DFT results

bare non-crystalline InGaZnO4, surface Ga atom (bonded to 3 O, and to W of the adsorbate; 1.8 Å below the adsorbate-free surface's top heavy atom) beside intact adsorbed W(CO)6, coverage = 0.86/nm2
functional: PBEsol ΔSCF on r²SCAN+rVV10 geometries
remark: its lab check passed, but had no case like this; one small patch, and a learned potential made the glass; a bond of the surface opens
ΔE_B(Ga 2p3/2) relative to the substrate line: 0.03 eV

an adlayer of SiCl on Cu(111), 0.9 nm² cell
functional: optB88-vdW//rev-vdW-DF2
remark: lies above a mixture of thinner and denser layers in rev-vdW-DF2
average formation energy ΔE_form per adsorbed species at 2.2 adsorbates/nm², with gaseous SiH4, HCl and H2 as references: -1.09 eV

otherwise H-covered 4H-SiC(000-1) with bilayer steps, reaction C2H2(g) → C2H2* (addition to dangling bonds; one C atom bonds to each site) at two neighbouring atoms of a step's edge (bare Si and bare Si), 2.62 nm² cell
functional: ωB97M-V//r²SCAN+rVV10
remark: r2SCAN+rVV10 missed its lab check on barriers; a spin crossing wasn't calculated; a structure isn't fully relaxed; its electronic state is in doubt
ΔE‡ (from an intermediate): 0.20 eV
ΔE‡ measured from the infinitely separated reactants: -0.09 eV
ΔE‡_rev: 4.32 eV
overall energy barrier (largest rise from any state to a later one): 0.20 eV

aqueous [Y(C5H7O2)(H2O)6]²⁺ ion, dodecahedral, singlet, ligand bound by 2 carbonyl O; ligand, in any protonation state: acetylacetonate
functional: ωB97M-V/SMD//B3LYP-D4 with no outer waters
q_IAO(Y): 1.44 e
intrinsic atomic orbital charge on the acetylacetonate ligand: -0.46 e
average IAO charge per water ligand: 0.17 e
q_IAO(most positive H): 0.434 e

the gas-phase reaction NbF4(OH) → NbF4 + OH
functional: a collision-limit estimate on PBE0-D3(BJ)
remark: not checked against measurements
log10 of the upper limit to the high-pressure-limit rate constant (s⁻¹) at 200 °C: -27.0
log10 of the upper limit to the high-pressure-limit rate constant (s⁻¹) at 300 °C: -19.2
log10 of the upper limit to the high-pressure-limit rate constant (s⁻¹) at 400 °C: -13.7

O-substituted GaN (P63mc, N-site dopant fraction 1.39%, dopant density 6.1×10²⁰ cm⁻³), periodic charge-neutral doping, pristine r2SCAN lattice constants, SOC not included
functional: LAK on r²SCAN geometries
remark: not checked against measurements
penetration of the Fermi level into the rigid conduction band of the undoped host filled with as many electrons: 0.929 eV
DOS at the Fermi level in the rigid-band approximation (undoped host, same electron density): 1.3e+21 per eV per cm³

indium zinc oxide (amorphous, 2 In per 1 Zn), In atom (bonded to 6 O; 2.74 Å from the defect) at interstitial H (charge +1; as a hydroxyl; nearest metals Zn at 2.3 Å, In at 2.6 Å, In at 2.7 Å, In at 2.8 Å and In at 2.8 Å)
functional: LAK on r²SCAN geometries
remark: such values missed their lab check, which had only other elements; a learned potential made the glass; the sign means little, as η is near 1
¹¹⁵In nuclear quadrupole coupling constant (C_Q): -211 MHz

gas-phase reaction Mo(CO)5 + cyclo[NHSiH2NHSiH2] → MoH(cyclo[NSiH2NHSiH2])(CO)5, second reactant: a molecular model of a silazane ring of two Si; surface modeled: silicon nitride
functional: ωB97X-D3(BJ)
remark: a structure keeps a stray imaginary mode
second reactant's reacting H–N bond length: 1.00 angstrom
H-N Mayer BO (reacting bond, reactant 2): 0.96

the gas-phase reaction GeMe3I → GeMe3 + I
functional: a collision-limit estimate on PBE0-D3(BJ)
remark: not checked against measurements
log10 of the upper limit to the high-pressure-limit rate constant (s⁻¹) at 200 °C: -17.0
log10 of the upper limit to the high-pressure-limit rate constant (s⁻¹) at 300 °C: -11.1
log10 of the upper limit to the high-pressure-limit rate constant (s⁻¹) at 400 °C: -7.0

bare tetragonal W2N(001), of the β-Mo2N type, surface N atom (bonded to 6 W; 2.3 Å below the surface's top heavy atom; one of 8 alike)
functional: PBEsol ΔSCF on r²SCAN+rVV10 geometries
remark: its lab check passed, but had no case like this; the surface is metastable, as it has a lower form
Fermi-referenced N 1s XPS binding energy calibrated to a single measured peak: 399.02 eV
ΔE_B(N 1s) relative to the substrate line: 0.23 eV

gaseous GaH(OEt), name: ethoxohydridogallium
functional: B2GP-PLYP-D3(BJ)//ωB97X-D3(BJ)
remark: not checked against measurements
vertical ionization energy: 7.93 eV
adiabatic ionization potential: 6.86 eV
vertical electron affinity: 0.96 eV
AEA: 1.46 eV
first VDE of the corresponding monoanion: 1.88 eV

an isolated pair of neutral Br and Te atoms, lowest electronic state found, positive if the Te end is positive
functional: scalar-relativistic r²SCAN
dipole at 1.3 Å internuclear separation: -2.24 D
dipole at 1.4 Å internuclear separation: -2.19 D
dipole at 1.5 Å internuclear separation: -2.06 D
dipole at 1.6 Å internuclear separation: -1.86 D
dipole at 1.8 Å internuclear separation: -1.34 D
dipole at 2 Å internuclear separation: -0.72 D

a-SiO2 with an OH site density of 4.1 sites/nm², reaction O-H* + MoOCl4 → O-MoOCl3* + HCl at a full inhibitor layer of (dimethylamino)trimethylsilane (bound by SiMe3(NMe2) + H* → SiC3H9* + C2H7N; 2.8 per nm²), 1.45 nm² slab cell, gas phase at 10 Pa
functional: transition-state theory on r²SCAN+rVV10
remark: not checked against measurements; one patch of a glass that a learned potential made; the slab has a lower form; with estimated vibrations
log10 of the site-normalised net rate (s⁻¹) at 250 °C, parallel reactions not considered: -17.6
log10 of the site-normalised net rate (s⁻¹) at 400 °C, parallel reactions not considered: -13.9
log10 of the site-normalised net rate (s⁻¹) at 550 °C, parallel reactions not considered: -11.5

1T-HfSe2 monolayer, free-standing, with adjacent upper-face and lower-face Se vacancies at minimum separation and one W atom
functional: HSE06+rVV10 on r²SCAN+rVV10 geometries
remark: not checked against measurements; may not be converged; the empty opening is metastable; assumes that the spin changes freely
out-of-plane migration barrier through the layer from the landing site: 1.18 eV

H-terminated Si(111) (one H per surface Si atom), etch step (*Si)GeF3 + HCl(g) → *SiH + GeClF3(g) (HCl breaking the last Ge-Si back bond), cell area 1.15 nm²
functional: r²SCAN+rVV10
Ge-Cl distance at the transition state (a bond that the reaction forms): 2.43 Å
Si-H distance at the transition state (a bond that the reaction forms): 1.78 Å
scissile Cl–H bond length in the transition structure: 1.76 angstrom
scissile Ge–Si bond length in the transition structure: 2.65 angstrom
lower bound on the imaginary frequency of the transition state: 850 1/cm

a-HfO2 with an OH site density of 6.7 sites/nm², (cyclopentadienyl)tris(dimethylamido)hafnium adsorbed on a full inhibitor layer of trimethoxy(propyl)silane (bound by Si(nPr)(OMe)3 + H* → SiC5H13O2* + CH4O; 2.5 per nm²), surface cell area 1.19 nm²
functional: transition-state theory on optB88-vdW//r²SCAN+rVV10
remark: not checked against measurements; one patch of a glass that a learned potential made; with estimated vibrations
decadic logarithm of the molecular desorption rate constant in s⁻¹ at 150 °C: 9.4
decadic logarithm of the molecular desorption rate constant in s⁻¹ at 250 °C: 11.3
decadic logarithm of the molecular desorption rate constant in s⁻¹ at 350 °C: 12.5

polar Pca2₁ phase of ZrO2 with 3.12 cat.% Ge, stress-free, Zr31GeO64 SQS supercell, one configuration
functional: DFT-LDA
remark: not checked against measurements
lattice parameter a: 5.219 angstrom
unit-cell parameter b: 5.007 angstrom
unit-cell edge c: 5.026 angstrom

O vacancy decorated with 2 F atoms near the amorphous HfO2/amorphous In2O3 interface, 1.0 Å from interface 1 on the amorphous HfO2 side
functional: HSE06 hybrid DFT
remark: one site in one model
total spin magnetization in charge state 0: 0.00 μB

C migration toward the Si-terminated (111) face of NiSi2 from below, initial state: most stable subsurface site down to 2.58 Å, final state: most stable surface site, 2.0 C atoms nm⁻²
functional: r²SCAN+rVV10 + harmonic transition-state theory on rescaled rev-vdW-DF2 geometries and vibrations
remark: not checked against measurements
lg(k/s⁻¹) at 200 °C: 8.7
lg(k/s⁻¹) at 300 °C: 9.5
lg(k/s⁻¹) at 400 °C: 10.0

RhCl adsorbed on Cl-precovered Rh(211) with 3.7 Cl atoms per nm², supercell area of 1.07 nm²
functional: RPBE//rev-vdW-DF2
remark: the same calculation in rev-vdW-DF2 missed its lab check on clean surfaces
E_f [reference phases: Rh(s), HCl(g), H2(g)]: -0.19 eV
shift in adsorption energy vs. the clean surface (positive if weaker): 0.57 eV

wurtzite ZnO doped with 50% Mg on the cation sites, with the dopants aligned in continuous columns along the c axis, unstrained Zn24Mg24O48 supercell
functional: r²SCAN+rVV10
effective coordination number of zinc: 4.0
d_mean(Zn), bond length: 1.973 angstrom
effective coordination number of magnesium: 4.0
d_mean(Mg), bond length: 1.963 angstrom
effective coordination number of oxygen: 4.0
d_mean(O), bond length: 1.968 angstrom

atomic B adsorbed on Si-terminated MnP-type RhSi(011) (axes b < a < c)
functional: r²SCAN+rVV10//rev-vdW-DF2
remark: the same calculation in rev-vdW-DF2 missed its lab check
ΔE_f [BH3(g)/H2(g) reference]: 0.10 eV

gas-phase negative ion formation via e⁻ + NbO2 → NbO⁻ + O
functional: CCSD(T)//ωB97X-D3(BJ)
remark: not checked against measurements; some of this molecule's thresholds have a large triples correction
0 K thermochemical limit for the reaction: 5.38 eV

Al2Ca (Fd-3m), Ca vacancy
functional: PBEsol + dilute-defect thermodynamics
remark: not checked against measurements
low-temperature effective formation energy at exact stoichiometry: 1.67 eV

clean monoclinic ZrO2(-111) slab, Cl atom (in Cl4Si2; bonded to Si; Cl-Si 2.03 Å; one of 2 alike) of reacted Si2Cl6 (split into Cl4Si2 (on O and Zr) and 2 × Cl (on Zr)), coverage = 0.75/nm2
functional: PBEsol ΔSCF on r²SCAN+rVV10 geometries
remark: not checked against measurements; other products may be lower
Cl 2p3/2 core-level shift with respect to Si-bound Cl in gaseous Si2Cl6: -1.04 eV

wz-GaN, (0001) film strained biaxially by -3%, single-domain switching through the nonpolar layered hexagonal structure
functional: r2SCAN meta-GGA
P_s = ΔP/2 along the c axis: 146.3 μC/cm²

H-terminated Ge(001)-(2×1), reaction Ge2H6(g) + H* → GeH3* + GeH4(g) (exchange with a surface group; the molecule's Ge atom gives one of its own H atoms to the leaving group, and takes the surface's) at a surface Ge atom, 2.56 nm² supercell
functional: transition-state theory on r²SCAN+rVV10
remark: not checked against measurements
log rate (base 10, s⁻¹ per free site) with the gas at 1 Torr as the initial state, at 300 °C: -8.1
log rate (base 10, s⁻¹ per free site) with the gas at 1 Torr as the initial state, at 400 °C: -6.4
log rate (base 10, s⁻¹ per free site) with the gas at 1 Torr as the initial state, at 500 °C: -5.1
log10 k (s⁻¹) for barrier crossing from the adsorbed state, 300 °C: 0.0
log10 k (s⁻¹) for barrier crossing from the adsorbed state, 400 °C: 2.0
log10 k (s⁻¹) for barrier crossing from the adsorbed state, 500 °C: 3.6

the gas-phase ion-pair formation e⁻ + Mo(EtCp)(CO)2 → Mo(CO)2⁺ + EtCp⁻ + e⁻
functional: PBE0-D3(BJ)//ωB97X-D3(BJ)
remark: not checked against measurements
0 K thermochemical limit for the reaction: 9.78 eV

In-Ga-Zn oxide (amorphous, 4:2:3 metal atomic ratio), O atom (bonded to 2 Ga and 1 Zn; 3.10 Å from the defect) at interstitial H (charge -1; as H on metal; nearest metals Zn at 1.7 Å, In at 2.0 Å, Zn at 2.4 Å, Ga at 3.2 Å and In at 3.2 Å)
functional: r2SCAN meta-GGA
remark: not checked against measurements; a learned potential made the glass; usually not the lowest form at this charge; without the cell's charged background, about 0.2 eV higher per unit of positive charge; with the core hole its sign may differ
initial-state contribution to the O 1s binding energy shift from the average over O atoms in the defect-free film: -0.04 eV
O 1s BE shift (initial state only, same atom, defective minus pristine): -0.22 eV

cyclo[C(CHC)CHCHCHCH] adsorbed on Ru(0001) precovered with 3.9 O per nm², 1.02 nm² cell
functional: rev-vdW-DF2
remark: this method missed its lab check on clean surfaces; the layer rearranges into a higher form than its reference, and a lower one may exist
ΔE_f [CH4(g)/H2(g) reference]: 6.22 eV
shift in adsorption energy vs. the clean surface (positive if weaker): 0.67 eV

polar orthorhombic (Pca21) HfO2 with Mg on 3.12% of the cation sites and compensating vacancies on 1.56% of the O sites, stress-free, one quasi-random Hf31MgO63 cell, single domain, axis 1 the long one and 3 along the polarization as counted from fluorite
functional: r²SCAN+rVV10
clamped-ion contribution to the piezoelectric constant e33: 0.58 C/m²
e33^int: -1.84 C/m²
unrelaxed-ion elastic constant C33: 448 GPa

second transition state in the aqueous cleavage of the Si-H bond of Si(SiH3)(OH)2-H (a cluster model of silicon) by F⁻, 3 further explicit waters, etchant at 1 mol/L, associative path; at this point: Si-H breaks
functional: B3LYP-D4/C-PCM
r(Si–H_leaving): 2.531 angstrom
magnitude of the unstable-mode frequency: 209 1/cm